Mn at the Σ9 (221)[1-10] symmetric tilt grain boundary in fcc Cu, substituting for Cu, 5.21 solute atoms per nm²
functional: PBEsol + Landauer transport
remark: the same calculation in r2SCAN missed its lab check on pure metals' clean boundaries; what a magnetic solute adds depends strongly on the functional; may not be converged
spin-resolved specific resistance (spin up): 0.547 fΩ m²
spin-down specific resistance: 1.04 fΩ m²

wz-AlN with a cation-site B concentration of 8.33%, stress-free, Al44B4N48 SQS supercell, one configuration
functional: hybrid DFT (HSE06)
remark: this method missed its lab check
calculated E_gap (counting any defect levels): 5.68 eV

4H-SiC(0001), with one H on each top Si atom, after replacing 6.1 H per nm² by F, removal of one surface atom as SiF(g), periodic surface cell, 0.98 nm² in area
functional: rev-vdW-DF2//r2SCAN+rVV10
remark: not checked against measurements; an upper bound; on the hexagonally stacked one of this polytype's two terraces
lowest removal energy found among the sites, with any ligands supplied by the surface: 9.30 eV

gas-phase reaction AlH3 → AlH2 + H
functional: a collision-limit estimate on r2SCAN-D4//PBE0-D3(BJ) with Lindemann falloff
remark: not checked against measurements
log k upper limit (base 10, k in s⁻¹) at 300 °C and 100 Pa N2: -18.9

amorphous In-Ga-Zn oxide (In:Ga:Zn = 2:1:1), Ga atom (neighbours O at 1.82, 1.83 and 1.90 Å; H at 1.59 Å; nearest metal Ga at 3.07 Å; 1.59 Å from the defect) at an O vacancy holding one H (charge -1; as H on metal; the missing O was bonded to 2 In and 1 Ga; nearest metals In at 1.9 Å, Ga at 2.1 Å, In at 2.3 Å, Zn at 2.7 Å and Zn at 3.2 Å)
functional: DFT (r2SCAN)
remark: such values missed their lab check; a learned potential made the glass; it may ionize in a larger cell; metals trap two of the electrons, and in HSE06 such forms are almost never as stable as charge +1; the sign means little, as η is near 1
C_Q (e²qQ/h) of ⁷¹Ga: 14.9 MHz
quadrupole asymmetry parameter η: 0.90

supported Co_4 cluster on bare θ-TaN(0001), Ta-terminated, most stable horizontal arrangement
functional: DFT (PBEsol)
remark: its magnetic state differs between methods
d_min(Co-Co) in the cluster: 2.52 Å
shortest interatomic distance to Ta in the surface: 2.38 Å
Σq_Bader over the cluster atoms: -2.02 e
net spin magnetisation of the cluster by Hirshfeld partitioning: 1.4 μB
cluster–support adhesion energy, E_adh (gas-phase cluster fixed in the adsorbed geometry as reference, positive for binding): 16.45 eV

wurtzite AlN [P63mc], Y on Al's site, neutral, 1e20 defects/cm³
functional: r2SCAN + T-matrix and Boltzmann transport
remark: this method missed its lab check
mean phonon-defect scattering rate τ⁻¹ at a frequency of 2 THz: 2.4 ns⁻¹
mean phonon-defect scattering rate τ⁻¹ at a frequency of 3 THz: 44 ns⁻¹
mean phonon-defect scattering rate τ⁻¹ at a frequency of 4 THz: 490 ns⁻¹
mean phonon-defect scattering rate τ⁻¹ at a frequency of 6 THz: 110 ns⁻¹
mean phonon-defect scattering rate τ⁻¹ at a frequency of 8 THz: 93 ns⁻¹
mean phonon-defect scattering rate τ⁻¹ at a frequency of 12 THz: 71 ns⁻¹

wz-AlN with a cation-site La concentration of 33.3%, (0001) film, +2% biaxial strain, one Al32La16N48 SQS, single-domain
functional: DFT (PBEsol)
remark: not checked against measurements
e33: 1.51 C/m2
e31: -0.78 C/m2
e15: -0.66 C/m2
thin-film piezoelectric stress constant e31,f (clamped): -1.46 C/m2

niobium in place of an ruthenium atom in amorphous Ru50Ta50, site-averaged
functional: PBEsol on r2SCAN geometries
remark: not checked against measurements; a learned potential made the glass; only 2 sites gave a value
substitution energy relative to bulk Nb and bulk Ru: 0.59 eV

A15 Mo3Pt [Pm-3n], after r2SCAN structural relaxation
functional: LAK + Boltzmann transport with a constant mean free path
remark: the same calculation in r2SCAN missed its lab check; the lattice has imaginary phonons at 295 K in one or more functionals
weak-field ordinary Hall coefficient at 295 K: -0.344 ×10⁻¹⁰ m³/C

the gas-phase dissociative electron attachment e⁻ + Al(EtCp)Me2 → AlMe2⁻ + EtCp
functional: ωB97M-V//ωB97X-D3(BJ)
remark: not checked against measurements
thermochemical threshold at 0 K: 2.56 eV

gaseous RuMeF3⁺, doublet, rearranged, cation of: trifluoro(methyl)ruthenium
functional: ωB97M-V//ωB97X-D3(BJ)
remark: a ground state's spin is unsure; spin-contaminated; lacks the spin-orbit correction
E_elec(S = 3/2) − E_elec(S = 1/2): 0.44 eV

gas-phase dissociative ionization e⁻ + tBuCOOH → (CH3)3CCO2⁺ (as loosely held pieces) + H + 2 e⁻, parent molecule: pivalic acid
functional: PBE0-D3(BJ)//ωB97X-D3(BJ)
thermochemical threshold at 0 K: 10.17 eV

non-crystalline In–Ga–Zn oxide with [In]:[Ga]:[Zn] = 4:1:1, In atom (with a share of the trapped electrons; neighbours O at 2.13, 2.18, 2.25 and 2.30 Å; nearest metal In at 2.84 Å; 4.41 Å from the defect) at interstitial H (charge -1; as a hydroxyl; nearest metals In at 2.4 Å, In at 2.5 Å, In at 2.8 Å, In at 2.9 Å and In at 2.9 Å)
functional: LAK on r2SCAN geometries
remark: such values missed their lab check, which had only other elements; a learned potential made the glass; it may ionize in a larger cell; metals trap two of the electrons, and in HSE06 such forms are almost never as stable as charge +1; includes a lasting rearrangement of the glass
¹¹⁵In quadrupolar coupling constant C_Q: 276 MHz
quadrupole asymmetry parameter η: 0.64

non-crystalline In–Ga–Zn oxide with [In]:[Ga]:[Zn] = 1:3:2, O atom (neighbours Ga at 1.84 Å (which has 4 O), In at 2.09 Å (5 O), In at 2.16 Å (6 O)), quenched structure 3, no defects, broadening of 1 eV, energy axis shifted so the ZnO peak matches experiment
functional: r2SCAN with a full core hole
remark: such values missed their lab check; a learned potential made the glass
leading-edge position of the O K-edge XAS at σ_abs = 0.25 Mb: 531.78 eV
O K-edge absorption centroid position in the 528–548 eV window: 538.63 eV
oxygen K-edge absorption peak energy (1st of 6 peaks): 533.1 eV
absorption peak position E_peak at the O K edge (peak 2 of 6): 535.2 eV
photon energy at the 3rd of 6 O K-edge absorption maxima: 537.2 eV
energy position of peak 4 of 6 in the O K-edge X-ray absorption near-edge structure: 538.9 eV

alpha-aluminum(III) oxide [R-3c], Fe interstitial
functional: r2SCAN with HSE06 band edges
remark: a lower state may be missing; less sure for a partly filled d or f shell; an unsure finite-size correction; the host's gap may be too narrow
E(+3/+2) - E_VBM: 2.09 eV
E_CBM - E(+3/+2): 6.02 eV

atomic O on the Si-terminated CoSi2(111) surface, 2.0 O atoms/nm², most stable site
functional: RPBE on rescaled rev-vdW-DF2 geometries
remark: the same calculation in rev-vdW-DF2 missed its lab check on pure metals; the thin clean slab is slightly more stable with its upper planes slid
adsorption energy of O relative to H2O(g) − H2(g) (negative = exothermic): 0.16 eV

Br⁻ formation from gas-phase GeBr2I2⁻ by neutral loss of GeBrI2
functional: ωB97M-V//ωB97X-D3(BJ)
remark: not checked against measurements
dissociation energy D_0: 2.18 eV

second transition state in the aqueous cleavage of the Si-Si bond of SiH(OH)-SiH2 in the ring SiH(OH)(SiH2)4 (a cluster model of amorphous silicon) by water, 3 further explicit waters, in pure water, direct path with no adduct; at this point: 2 H transfers
functional: ωB97M-V/SMD//B3LYP-D4
IAO atomic charge at the Si centre: 1.23 e
IAO atomic charge on the departing Si atom: -0.16 e

amorphous HfO2 with 6.7×10¹⁴ OH/cm², C6H6 adsorbed, 1.19 nm² of surface per supercell
functional: transition-state theory on optB88-vdW//r2SCAN+rVV10
remark: not checked against measurements; one patch of a glass that a learned potential made
Arrhenius Ea for molecular desorption at 250 °C: 0.67 eV
log10(k_des/s⁻¹) for molecular desorption at 150 °C: 7.1
log10(k_des/s⁻¹) for molecular desorption at 250 °C: 8.6
log10(k_des/s⁻¹) for molecular desorption at 350 °C: 9.7
log10(k_des/s⁻¹) for molecular desorption at 450 °C: 10.4

gaseous CuCp(NCMe), name: (acetonitrile)(cyclopentadienyl)copper
functional: ωB97M-V//ωB97X-D3(BJ)
remark: not checked against measurements
ionisation energy (vertical): 6.76 eV
adiabatic ionization energy (AIE): 6.62 eV
adiabatic electron affinity including structural rearrangement of the anion: 0.03 eV
VDE (rearranged anion): 1.30 eV

gas-phase reaction GaH2(NHtBu) → GaH2 + NHtBu
functional: a collision-limit estimate on ωB97M-V//PBE0-D3(BJ)
remark: not checked against measurements
log10 of the upper limit to the high-pressure-limit rate constant (s⁻¹) at 200 °C: -20.9
log10 of the upper limit to the high-pressure-limit rate constant (s⁻¹) at 300 °C: -14.0
log10 of the upper limit to the high-pressure-limit rate constant (s⁻¹) at 400 °C: -9.1

interstitial F at the (103)[010] symmetric tilt grain boundary in C11b WSi2, most stable interstitial site, one solute atom per 1.00 nm²
functional: DFT (r2SCAN)
remark: not checked against measurements
segregation energy referenced to an interstitial site in bulk WSi2 (negative values favor segregation): -1.92 eV

C + Br dissociation channel of the isolated CBr molecule
functional: ωB97M-V//ωB97X-D3(BJ)
remark: not checked against measurements
BDE(0 K): 3.32 eV